First-principles data

r²SCAN run on ordered Mg0.5Hg0.5Se0.75Te0.25 in P3m1, trigonal, +1% biaxial strain in the (0001) plane finished: relative change in the (0001) interplanar spacing = -0.825 %
r²SCAN+rVV10 run on 3R graphite (C), -3.6% biaxial strain in the (0001) plane finished: relative change in the (0001) interplanar spacing = -0.949 %